crystal  space group  case  method  remark  result
tetragonal Mg4AuCu  I422, tetragonal  neutral V_Au defect, 48 atoms/cell  DFT-PBEsol  -  N(E) within ~0.4 eV of EF 0.374 states/eV per atom
tetragonal BaCo2P4  I4/mmm, tetragonal  -  DFT-r2SCAN  -  N(E) within ~0.4 eV of EF 0.591 states/eV per atom
trigonal Co3PtPd2  P3m1, trigonal  Zn_Pd defect (site 1 of 2), 12.5% Zn substitution  DFT (LDA)  -  N(E) within ~0.4 eV of EF 1.126 states/eV per atom; near-EF spin polarization -57.50 %; total spin magnetic moment of the cell 23.48 μ_B; max. atomic spin moment ms 1.847 μ_B
rhombohedral Bi4As3  R-3m, rhombohedral  Mg_Bi defect (3-fold site), 1 of 16 replaced  DFT-PBEsol  doubtful  N(E) within ~0.4 eV of EF 0.477 states/eV per atom
trigonal BaOsFeO6  P312, trigonal  -  DFT-r2SCAN  -  N(E) within ~0.4 eV of EF 0.378 states/eV per atom; max. atomic spin moment ms 1.621 μ_B
tetragonal Sc2Cu2In  P4/mbm, tetragonal  Pt_Cu defect, 1 of 12 replaced  DFT-r2SCAN  -  N(E) within ~0.4 eV of EF 0.616 states/eV per atom
tetragonal Ca2AlO4  I4/mmm, tetragonal  Zn_Al defect, 1 of 5 replaced  DFT-HSE06  doubtful: the cell isn't fully relaxed  N(E) within ~0.4 eV of EF 0.364 states/eV per atom
Sn2Te3  R-3m  -  DFT (LDA)  -  N(E) within ~0.4 eV of EF 0.490 states/eV per atom
Zr3Ta5C8  C2/m  -  DFT-HSE06  -  N(E) within ~0.4 eV of EF 0.224 states/eV per atom
hexagonal CrCoGe  P6_3/mmc, hexagonal  Si_Ge defect, 1 of 12 replaced  rVV10  -  N(E) within ~0.4 eV of EF 1.062 states/eV per atom; near-EF spin polarization 13.38 %; total spin magnetic moment of the cell 29.41 μ_B; max. atomic spin moment ms 1.961 μ_B
tetragonal Au2CuSnTe4  I-42m, tetragonal  neutral Au_Sn defect, 32 atoms/cell  WC  -  N(E) within ~0.4 eV of EF 0.479 states/eV per atom
monoclinic Ba4Ca4Zn3Cd  Cm, monoclinic  -  DFT-r2SCAN  -  N(E) within ~0.4 eV of EF 0.931 states/eV per atom; formation energy referenced to the Cmcm phases of BaCaZn and BaCaCd 4.321 meV/atom